Relaxed structures from a DFT study of randomly placed Nb atoms on Ti sites in TiSi2 (Fddd); 11.9 per 100 lattice sites, or 36% of the Ti sites

They can include metastable forms, forms that only their symmetry keeps from distorting, and reference structures, such as a clean host or a free molecule. Many lattices were held, and may come from another functional. Learned potentials proposed many of the starting structures, and made any amorphous part.

A periodic cell (25 Nb, 140 Si and 45 Ti atoms), relaxed in PBEsol with the lattice free:
210
Lattice="-4.7809 -12.3463 4.2825 4.7823 4.1091 12.8311 -11.956 8.2292 4.2736" pbc="T T T"
Ti -3.59 -2.054 2.137
Si -1.218 -0.755 2.118
Si -3.569 0.695 2.141
Si -1.222 -3.37 2.166
Si -4.803 -11.011 4.266
Nb -4.781 -8.239 4.27
Si -2.347 -6.905 4.271
Si -4.779 -5.417 4.258
Nb -7.173 -4.118 4.281
Ti -2.388 -4.118 4.296
Si -4.743 -2.789 4.268
Si -2.411 -1.359 4.282
Si -7.189 -1.304 4.262
Ti -4.786 -0.005 4.282
Nb -0.006 -0.011 4.281
Si -7.176 1.277 4.277
Si -2.413 1.324 4.273
Si -9.539 2.81 4.274
Si -4.783 2.782 4.297
Ti -7.171 4.113 4.272
Si -9.543 5.446 4.269
Ti -5.976 -10.295 6.414
Si -8.35 -9.008 6.406
Si -3.582 -8.971 6.435
Si -10.781 -7.474 6.426
Si -5.999 -7.46 6.405
Ti -8.366 -6.17 6.402
Nb -3.582 -6.164 6.422
Si -5.973 -4.857 6.442
Si -10.733 -4.848 6.424
Si -1.177 -4.821 6.421
Si -8.411 -3.378 6.432
Si -3.567 -3.388 6.427
Ti -10.758 -2.055 6.408
Nb -5.977 -2.054 6.426
Ti -1.198 -2.062 6.409
Si -13.125 -0.745 6.428
Si -8.39 -0.728 6.42
Si -3.572 -0.71 6.42
Si -10.774 0.703 6.419
Si -5.951 0.713 6.426
Si -1.237 0.731 6.435
Ti -3.589 2.048 6.421
Ti -13.148 2.059 6.42
Nb -8.368 2.053 6.427
Nb 1.189 2.059 6.429
Si -1.22 3.329 6.431
Si -10.77 3.37 6.446
Si -5.985 3.367 6.397
Si -8.394 4.825 6.412
Si -3.586 4.875 6.419
Ti -10.77 6.166 6.409
Nb -5.982 6.176 6.404
Si -8.385 7.46 6.412
Si -4.783 -9.541 8.54
Si -9.557 -6.912 8.527
Si -11.953 -5.43 8.52
Si -7.197 -5.409 8.54
Nb -14.346 -4.123 8.547
Si -11.912 -2.799 8.531
Si -14.345 -1.305 8.523
Si -0.03 -1.334 8.54
Si -9.59 6.89 8.535
Nb -7.169 -8.235 8.556
Ti -2.387 -8.227 8.56
Si -4.759 -6.931 8.57
Si -2.367 -5.413 8.581
Ti -9.563 -4.123 8.558
Ti -4.783 -4.109 8.564
Ti 0 -4.113 8.553
Si -7.191 -2.791 8.583
Si -2.392 -2.766 8.56
Si -9.557 -1.344 8.553
Si -4.76 -1.322 8.583
Ti -11.958 0.001 8.556
Ti -7.172 -0.011 8.551
Ti -2.399 -0.006 8.559
Si -9.592 1.304 8.579
Si -4.784 1.314 8.565
Si -0.02 1.286 8.584
Si -2.399 2.742 8.568
Si -11.956 2.762 8.562
Si -7.173 2.774 8.587
Si 2.43 2.801 8.582
Ti -9.562 4.106 8.559
Nb -4.785 4.103 8.56
Nb 0.004 4.112 8.566
Si -11.955 5.43 8.554
Si -7.184 5.38 8.552
Si -2.398 5.444 8.582
Si -3.546 -7.479 10.694
Nb -5.978 -6.162 10.706
Ti -1.196 -6.175 10.698
Si -8.367 -4.811 10.695
Si -3.575 -4.812 10.697
Si -15.573 -3.357 10.682
Si -10.724 -3.358 10.677
Si -5.972 -3.374 10.699
Si -1.212 -3.412 10.69
Nb -13.149 -2.053 10.691
Ti -8.37 -2.051 10.701
Ti -3.59 -2.061 10.699
Nb 1.192 -2.061 10.696
Si -10.757 -0.726 10.668
Si -5.981 -0.704 10.693
Si -1.239 -0.738 10.682
Si -13.128 0.727 10.697
Si -8.337 0.731 10.677
Si -3.587 0.709 10.696
Si 1.217 0.757 10.681
Ti -10.757 2.058 10.696
Ti -5.971 2.051 10.701
Ti -1.191 2.054 10.703
Si -8.373 3.374 10.696
Si -3.565 3.358 10.722
Si 1.214 3.373 10.72
Si -10.78 4.812 10.688
Si -5.978 4.84 10.723
Si -1.222 4.85 10.721
Nb -8.37 6.169 10.691
Ti -3.591 6.166 10.69
Si -10.764 7.474 10.718
Si -5.933 7.486 10.713
Si -8.366 8.98 10.722
Si -2.37 -6.88 12.84
Si -0.015 -5.472 12.833
Nb -11.949 -4.113 12.841
Ti -7.169 -4.116 12.824
Ti -2.39 -4.121 12.827
Si -14.343 -2.824 12.839
Si -9.544 -2.775 12.836
Si -4.785 -2.772 12.829
Si -0.045 -2.821 12.845
Si -7.143 -1.351 12.826
Si -2.407 -1.356 12.83
Nb -9.565 0.001 12.828
Ti -4.781 -0.006 12.82
Nb 0.003 -0.005 12.83
Si -7.156 1.341 12.832
Si -2.414 1.34 12.829
Si -11.976 1.361 12.83
Si 2.39 1.358 12.837
Si -9.562 2.778 12.831
Si -4.784 2.768 12.833
Si -0.005 2.779 12.836
Ti -7.172 4.1 12.832
Ti -2.386 4.106 12.843
Ti 2.395 4.11 12.83
Si -9.568 5.39 12.828
Si -4.756 5.417 12.813
Si 0.022 5.409 12.81
Si -7.172 6.947 12.829
Si -2.428 6.891 12.812
Ti -9.57 8.227 12.831
Ti -4.782 8.226 12.833
Si -7.172 9.571 12.834
Si -9.53 -5.432 12.85
Si -4.751 -5.409 12.857
Si -11.952 -1.3 12.857
Si -6.004 -4.859 14.948
Si -1.217 -4.867 14.945
Si -3.565 -3.376 14.943
Si -3.606 -0.741 14.944
Si -5.954 0.722 14.941
Si -10.788 3.347 14.947
Si -8.349 4.833 14.946
Si -1.196 -7.528 14.971
Ti -3.59 -6.18 14.973
Si -8.366 -3.403 14.971
Si 1.198 -3.34 14.966
Ti -10.76 -2.065 14.973
Ti -5.977 -2.065 14.969
Ti -1.194 -2.06 14.97
Si -8.368 -0.782 14.963
Si -13.135 -0.693 14.978
Si 1.219 -0.737 14.992
Si -10.778 0.732 14.989
Si -1.202 0.765 14.966
Ti -8.371 2.049 14.968
Ti -3.586 2.048 14.966
Si -5.974 3.365 14.967
Si -1.187 3.372 14.971
Si -3.592 4.8 14.968
Nb -5.976 6.159 14.966
Nb -1.191 6.164 14.964
Si -8.387 7.504 14.953
Si -3.582 7.527 14.961
Si -5.958 8.992 14.95
Ti -8.364 10.283 14.975
Si -2.386 -5.489 17.103
Nb -4.785 -4.123 17.1
Si -7.194 -2.796 17.1
Si -2.394 -2.784 17.097
Si -9.581 -1.359 17.108
Si -4.782 -1.344 17.098
Ti -11.956 -0.004 17.111
Nb -7.169 -0.007 17.099
Si -9.582 1.325 17.1
Si -4.778 1.357 17.105
Si -7.151 2.772 17.099
Nb -9.563 4.103 17.1
Ti -4.783 4.106 17.108
Si -7.168 5.424 17.133
Si -9.544 6.903 17.127
Nb -7.166 8.227 17.113
Si -7.183 11.002 17.104
Ti -8.369 -2.064 19.239
Si -10.781 -0.744 19.221
Si -8.371 0.766 19.236
Ti -10.762 2.047 19.238

A periodic cell (25 Nb, 140 Si and 45 Ti atoms), relaxed in PBEsol with the lattice free:
210
Lattice="-11.9565 -4.1146 -0.0011 2.393 -12.3465 8.55 -2.3926 8.2364 12.8327" pbc="T T T"
Ti -10.761 -6.173 2.132
Si -8.389 -4.815 2.137
Si -10.763 -3.396 2.136
Si -1.161 -3.345 2.124
Ti -8.365 -2.057 2.141
Ti -3.584 -2.047 2.14
Si -1.197 -0.697 2.14
Si -5.999 -3.343 2.151
Si -5.953 -0.728 2.164
Si -9.585 -5.419 4.247
Ti -9.565 -8.231 4.282
Nb -4.781 -8.233 4.281
Si -7.198 -6.946 4.267
Si -2.362 -6.949 4.286
Si -4.795 -5.391 4.28
Si 0.048 -5.44 4.292
Ti -11.955 -4.109 4.265
Ti -7.177 -4.112 4.266
Nb -2.383 -4.107 4.277
Si -9.574 -2.771 4.267
Si 0.025 -2.759 4.273
Si -4.797 -2.746 4.27
Si -11.955 -1.355 4.269
Si -7.181 -1.331 4.273
Si -2.38 -1.313 4.266
Ti -4.779 0.011 4.274
Si -2.396 1.356 4.266
Si -8.392 -11.634 6.415
Ti -10.758 -10.296 6.418
Nb -5.976 -10.29 6.411
Ti -1.191 -10.289 6.42
Si -8.399 -8.957 6.42
Si -3.538 -8.993 6.436
Si 1.178 -8.935 6.423
Si -10.789 -7.521 6.405
Si -5.999 -7.489 6.436
Si -1.165 -7.523 6.429
Nb -8.379 -6.169 6.409
Nb -3.585 -6.17 6.424
Si -1.159 -4.858 6.431
Si -10.797 -4.841 6.385
Si -6 -4.82 6.39
Si -8.358 -3.349 6.379
Si -3.584 -3.308 6.411
Ti -10.758 -2.054 6.411
Ti -5.979 -2.054 6.407
Ti -1.203 -2.055 6.399
Si -8.363 -0.718 6.407
Si -3.593 -0.723 6.381
Si -10.748 0.723 6.384
Si -5.965 0.706 6.405
Si -1.182 0.742 6.382
Ti -3.58 2.061 6.401
Si -1.217 3.354 6.386
Si -9.57 -6.976 8.548
Si -11.968 -5.455 8.524
Nb -9.568 -4.1 8.544
Si -11.962 -2.768 8.544
Si -7.177 -2.753 8.544
Si -2.347 -2.804 8.537
Si -9.545 -1.318 8.543
Si -4.812 -1.292 8.527
Nb -11.962 0.005 8.546
Ti -7.173 0.006 8.544
Si -4.786 1.341 8.515
Si -7.171 2.841 8.539
Si -2.416 2.786 8.544
Ti -4.785 4.118 8.544
Si -9.587 -15.142 8.573
Si -7.183 -13.677 8.58
Si -2.375 -13.676 8.553
Ti -9.566 -12.349 8.554
Nb -4.783 -12.348 8.56
Ti 0.004 -12.341 8.562
Si -7.211 -11.033 8.569
Si -2.355 -10.981 8.567
Si -9.572 -9.591 8.552
Si 0.005 -9.573 8.558
Si -4.763 -9.548 8.575
Ti -7.17 -8.248 8.555
Ti -2.388 -8.225 8.56
Si -4.773 -6.964 8.566
Si 0.01 -6.896 8.559
Si -7.171 -5.418 8.552
Si -2.347 -5.449 8.575
Nb -4.776 -4.116 8.551
Ti 0.007 -4.112 8.556
Nb -2.393 0.007 8.554
Si -9.575 1.345 8.568
Si -8.377 -13.062 10.691
Si -6.003 -11.617 10.712
Si -1.191 -11.627 10.694
Ti -8.374 -10.289 10.683
Ti -3.583 -10.29 10.691
Ti 1.195 -10.285 10.692
Si -10.781 -9.006 10.674
Si -5.973 -8.97 10.695
Si -1.188 -8.951 10.689
Si -8.35 -7.51 10.673
Si -3.557 -7.536 10.703
Si 1.189 -7.532 10.686
Nb -10.761 -6.172 10.695
Nb -5.975 -6.179 10.701
Ti -1.194 -6.185 10.69
Si -8.381 -4.868 10.697
Si -3.552 -4.87 10.711
Si -10.786 -3.351 10.709
Si -1.19 -3.421 10.695
Si -5.995 -3.334 10.693
Ti -8.376 -2.052 10.686
Nb -3.589 -2.053 10.691
Si -10.766 -0.772 10.692
Si -5.997 -0.71 10.687
Si -1.174 -0.718 10.714
Si -13.148 0.735 10.714
Si -8.375 0.74 10.66
Si -3.595 0.755 10.712
Ti -10.766 2.059 10.696
Nb -5.978 2.063 10.681
Ti -1.196 2.067 10.684
Si -8.409 3.381 10.674
Si -3.562 3.413 10.682
Si -5.974 4.879 10.665
Nb -3.585 6.186 10.692
Ti -7.173 -12.354 12.824
Si -9.549 -11.051 12.798
Si -4.75 -11.031 12.807
Si -7.179 -9.572 12.801
Si -2.388 -9.574 12.82
Nb -9.575 -8.231 12.834
Ti -4.788 -8.232 12.828
Ti -0.003 -8.227 12.824
Si -2.388 -6.894 12.829
Si -4.739 -5.437 12.849
Si -0.045 -5.445 12.809
Ti -11.952 -4.114 12.842
Nb -7.176 -4.11 12.838
Ti -2.393 -4.111 12.83
Si -9.581 -2.777 12.83
Si -11.987 -1.343 12.837
Si -7.154 -1.334 12.827
Nb -9.564 0.008 12.829
Ti -4.776 -0.004 12.833
Si -7.157 1.292 12.828
Si -2.36 1.31 12.817
Si -11.979 1.365 12.831
Si -9.609 2.812 12.815
Si -4.755 2.838 12.819
Ti -11.963 4.127 12.834
Nb -7.181 4.133 12.824
Ti -2.395 4.118 12.832
Si -9.59 5.468 12.832
Si -7.177 -6.926 12.859
Si -9.575 -5.434 12.865
Si -4.773 -2.796 12.862
Si -0.046 -2.795 12.854
Si -2.369 -1.306 12.855
Si -4.779 5.453 12.856
Si -2.375 6.938 12.855
Nb -10.755 -10.284 14.956
Nb -5.973 -10.288 14.956
Si -8.348 -8.956 14.99
Si -3.561 -8.937 14.952
Si -10.788 -7.463 14.989
Si -5.97 -7.5 14.97
Si -1.214 -7.521 14.955
Ti -8.366 -6.169 14.976
Ti -3.586 -6.178 14.964
Si -5.977 -4.887 14.972
Si -10.766 -4.819 14.981
Si -1.208 -4.816 14.968
Si -8.4 -3.381 14.992
Si -3.558 -3.371 14.957
Ti -10.766 -2.057 14.961
Ti -1.197 -2.053 14.98
Ti -5.981 -2.05 14.97
Si -8.377 -0.796 14.972
Si -13.136 -0.697 14.969
Si -3.58 -0.733 14.973
Si -10.809 0.743 14.98
Si -5.958 0.734 14.952
Si -1.177 0.715 14.978
Nb -8.372 2.071 14.967
Nb -3.581 2.062 14.968
Si -5.975 3.374 14.966
Si -9.553 -9.528 17.124
Ti -7.172 -8.217 17.108
Si -9.549 -6.908 17.091
Si -4.782 -6.896 17.105
Si -0.019 -6.931 17.096
Si -7.189 -5.474 17.113
Si -11.98 -5.414 17.095
Si -2.392 -5.433 17.077
Ti -9.574 -4.114 17.117
Nb -4.78 -4.112 17.107
Ti 0 -4.111 17.114
Si -11.962 -2.771 17.108
Si -7.17 -2.808 17.087
Si -2.365 -2.76 17.12
Si -9.622 -1.322 17.095
Si -4.755 -1.34 17.108
Ti -2.392 0.004 17.113
Si -8.356 -7.515 19.247
Nb -10.762 -6.167 19.243
Ti -5.972 -6.17 19.249
Si -8.369 -4.857 19.23
Si -10.747 -8.942 19.25
Si -3.581 -4.829 19.273
Si -5.955 -3.351 19.258
Si -1.216 -3.383 19.251

A periodic cell (25 Nb, 140 Si and 45 Ti atoms), relaxed in PBEsol with the lattice free:
210
Lattice="-11.9569 0.0009 -4.2799 -2.3888 -12.3485 8.5554 -2.3905 8.2344 12.8356" pbc="T T T"
Nb -10.758 -2.062 -2.131
Si -8.355 -0.772 -2.14
Si -10.784 0.761 -2.116
Si -11.984 -5.421 -0.023
Ti -9.571 -4.123 -0.001
Si -11.988 -2.801 0.023
Si -7.187 -2.776 0.007
Si -9.571 -1.318 0.031
Si -4.761 -1.344 0.007
Ti -11.954 -0.005 0.006
Nb -7.166 0 0.005
Ti -2.393 -0.005 0.006
Si -9.563 1.328 -0.02
Si -13.173 -7.493 2.137
Nb -10.767 -6.171 2.128
Si -13.195 -4.836 2.121
Si -8.347 -4.811 2.136
Si -10.739 -3.362 2.117
Ti -13.152 -2.052 2.144
Ti -8.364 -2.058 2.143
Ti -3.589 -2.057 2.15
Si -10.77 -0.726 2.146
Si -13.153 0.697 2.14
Nb -10.762 2.059 2.138
Nb -5.981 2.057 2.149
Si -13.152 3.411 2.135
Si -5.988 -3.375 2.167
Si -5.956 -0.768 2.162
Si -1.218 -0.71 2.153
Si -8.388 0.71 2.163
Si -3.565 0.708 2.151
Si -11.938 -9.529 4.301
Ti -9.567 -8.23 4.278
Si -11.98 -6.917 4.289
Si -7.141 -6.914 4.256
Si -9.546 -5.403 4.265
Si -4.782 -5.45 4.279
Nb -11.959 -4.108 4.271
Ti -7.174 -4.124 4.279
Ti -2.396 -4.109 4.28
Si -9.553 -2.762 4.275
Si -4.774 -2.78 4.281
Si -11.963 -1.323 4.279
Si -7.168 -1.344 4.277
Si -2.392 -1.346 4.284
Ti -9.577 -0.003 4.276
Ti -4.776 -0.002 4.277
Si -11.982 1.324 4.295
Si -7.197 1.31 4.304
Si -2.367 1.311 4.269
Si -9.547 2.792 4.298
Si -4.777 2.83 4.287
Ti -11.955 4.115 4.269
Ti -7.171 4.107 4.277
Si -8.369 -11.613 6.394
Ti -10.758 -10.291 6.411
Nb -5.978 -10.278 6.421
Si -8.399 -8.979 6.398
Si -13.161 -8.941 6.418
Si -3.585 -8.918 6.422
Si -10.786 -7.518 6.408
Si -5.939 -7.468 6.402
Ti -13.159 -6.17 6.411
Nb -8.365 -6.168 6.411
Ti -3.587 -6.168 6.416
Si -10.782 -4.879 6.414
Si -5.951 -4.808 6.407
Si -13.189 -3.364 6.423
Si -8.353 -3.352 6.387
Si -3.587 -3.404 6.416
Ti -10.763 -2.054 6.408
Ti -5.975 -2.049 6.406
Si -13.147 -0.709 6.409
Si -8.392 -0.734 6.387
Si -3.585 -0.737 6.412
Si -10.763 0.72 6.41
Si -5.966 0.723 6.392
Ti -13.151 2.058 6.425
Ti -8.37 2.056 6.425
Nb -3.585 2.056 6.426
Si -10.792 3.358 6.396
Si -5.997 3.392 6.417
Si -13.136 4.809 6.419
Si -8.372 4.856 6.391
Ti -10.759 6.181 6.422
Si -9.599 -9.552 8.543
Si -14.372 -9.544 8.539
Si -14.351 -6.895 8.548
Si -9.583 -6.946 8.548
Si -12.002 -5.44 8.535
Ti -14.346 -4.126 8.549
Si -11.958 -2.795 8.524
Si -7.129 -2.801 8.529
Si -2.41 -2.768 8.549
Si -4.756 -1.353 8.542
Si -14.349 -1.319 8.524
Si -9.6 -1.311 8.529
Ti -11.962 0.005 8.549
Nb -7.179 -0.001 8.542
Ti -2.391 -0.006 8.549
Si -9.593 1.341 8.546
Nb -9.568 4.116 8.545
Si -11.96 5.418 8.538
Si -2.37 5.411 8.537
Si -7.146 -11.062 8.568
Si -2.42 -11.021 8.582
Si -4.739 -9.546 8.58
Ti -11.956 -8.232 8.554
Nb -7.17 -8.228 8.561
Ti -2.383 -8.233 8.558
Si -4.754 -6.877 8.56
Si -2.408 -5.464 8.556
Si -7.127 -5.429 8.564
Nb -9.558 -4.108 8.552
Ti -4.779 -4.118 8.552
Si -14.329 1.349 8.555
Si -4.782 1.316 8.58
Si -11.977 2.764 8.559
Si -7.148 2.783 8.551
Si -2.36 2.791 8.579
Ti -14.349 4.113 8.562
Ti -4.775 4.11 8.557
Si -7.177 5.443 8.578
Si -14.37 6.947 8.573
Si -9.543 6.894 8.554
Ti -3.583 -10.288 10.702
Si -10.766 -8.95 10.698
Si -5.931 -8.973 10.718
Si -13.174 -7.509 10.685
Si -8.366 -7.484 10.722
Si -3.581 -7.506 10.699
Nb -10.765 -6.173 10.694
Ti -5.973 -6.172 10.691
Si -8.328 -4.862 10.707
Si -13.171 -4.836 10.693
Si -3.58 -4.834 10.686
Si -10.784 -3.373 10.712
Si -5.952 -3.407 10.689
Nb -8.373 -2.064 10.686
Ti -3.587 -2.055 10.684
Nb -13.148 -2.05 10.69
Si -5.953 -0.763 10.68
Si -10.774 -0.708 10.673
Si -13.155 0.732 10.688
Si -3.552 0.737 10.673
Si -8.366 0.796 10.69
Ti -10.753 2.067 10.693
Ti -5.978 2.066 10.698
Si -8.371 3.347 10.693
Si -13.149 3.395 10.697
Si -3.584 3.382 10.699
Si -10.755 4.846 10.717
Si -5.972 4.838 10.679
Ti -8.37 6.179 10.701
Nb -3.583 6.165 10.7
Si -6 7.509 10.702
Ti -4.776 -8.229 12.839
Si -7.142 -6.919 12.818
Si -14.322 -5.479 12.827
Si -4.768 -5.472 12.823
Si -9.566 -5.405 12.837
Ti -11.955 -4.128 12.833
Ti -7.175 -4.11 12.828
Si -14.33 -2.824 12.836
Si -4.755 -2.82 12.805
Si -7.174 -1.306 12.828
Ti -14.343 0.011 12.841
Nb -9.564 -0.001 12.842
Nb -4.781 0.006 12.831
Si -11.958 1.328 12.808
Si -7.167 1.35 12.837
Si -9.59 2.78 12.841
Si -4.759 2.79 12.834
Nb -7.175 4.121 12.839
Si -11.979 -6.925 12.852
Si -9.589 -2.812 12.855
Si -11.955 -1.32 12.858
Si -4.779 5.446 12.871
Si -5.973 -4.87 14.937
Si -3.566 -3.385 14.945
Si -5.96 -7.515 14.976
Nb -8.365 -6.178 14.971
Ti -3.586 -6.168 14.969
Si -15.517 -4.907 14.967
Si -10.78 -4.832 14.977
Si -13.105 -3.377 14.959
Si -8.386 -3.391 14.972
Ti -10.757 -2.052 14.982
Nb -5.969 -2.058 14.966
Nb -15.538 -2.048 14.977
Si -13.138 -0.718 14.978
Si -8.358 -0.722 14.998
Si -3.561 -0.714 14.986
Si -10.768 0.751 14.997
Si -5.995 0.777 14.993
Ti -8.363 2.071 14.97
Ti -3.586 2.062 14.968
Si -5.958 3.385 14.998
Si -3.599 4.823 14.981
Si -7.185 -5.408 17.115
Nb -14.348 -4.105 17.113
Ti -9.558 -4.118 17.111
Nb -4.783 -4.117 17.105
Si -11.938 -2.754 17.114
Si -7.191 -2.823 17.109
Si -9.58 -1.306 17.096
Si -4.782 -1.261 17.111
Ti -7.167 -0.001 17.117
Si -4.777 1.361 17.116
Si -5.987 -3.369 19.276
